Calculations on the (100) surface of SrPtSi in P2_13 with DFT-r2SCAN yield a work function φ of 3.3 eV.
With DFT-r2SCAN, we obtain for Bi2O5 in C2/c (nonmagnetic calculation) a volume of 13 Å³/atom.
With r2SCAN+rVV10, we obtain for the (110) surface of Ag2BeGeSe4 in I-4 a γ_surf of 0.7 J/m2.
With r2SCANh, we obtain for Sc10Se19 in P4_2/n a volume of 21 Å³/atom.
Calculations on KSnSb in P63mc with r2SCAN+rVV10 yield a mass density of 4.31 g/cc, a ΔE vs. competing phases of -38 meV per atom and an E_coh of 2.82 eV/atom.
Calculations on monazite-type praseodymium orthovanadate with r2SCAN+rVV10 yield a volume of 13 Å³/atom.
With DFT-PBEsol, we obtain for the (111) surface of L12 TaRh3 in Pm-3m a γ_surf of 2.8 J/m2.
Calculations on ZnZrNb2O8 in C2/c with DFT-r2SCAN yield a mass density of 5.80 g/cc, a ΔE vs. competing phases of 5 meV per atom and an E_coh of 6.48 eV/atom.
With r2SCAN with the RPA's correction, we obtain for ordered TiGe0.5Si0.5 in P2_1/m a RPA-corrected mean E_vac for a set of vacancies of 1.87 eV.
Calculations on HgGeB4C16N16 in P-3m1 with HSE06+D3 yield a calculated electronic band gap of 5.2 eV.
Calculations on Bi2GeS4 in R-3m with r2SCAN+rVV10 yield a mass density of 6.05 g/cc, a ΔE vs. competing phases of 68 meV per atom and an E_coh of 3.41 eV/atom.
With DFT-HSE06, we obtain for Pr2Ti2O7 in Fd-3m (remark: 4f moments left out) a net magnetic moment μ of 0.0 μB/atom.
With DFT-r2SCAN, we obtain for Sc2AlB2 in Cmmm a bulk modulus of 128 GPa.
With DFT-r2SCAN, we obtain for the (100) surface of RbPaO3 in Pm-3m (remark: may be polar) a γ_surf of 1.4 J/m2.
With r2SCAN+rVV10, we obtain for HfZr3BN3 in Pm-3m a ΔEf of -1.7 eV/atom.
Calculations on a P interstitial defect in strontium zinc oxide (SrZnO2) in Pnma with DFT-r2SCAN yield an E_bind (single P interstitial) of -2.57 eV, a change in cell volume induced by one extra phosphorus atom of 22.4 Å^3 and a total magnetic moment of the cell with one extra P atom relative to the pristine cell of 1 Bohr magnetons.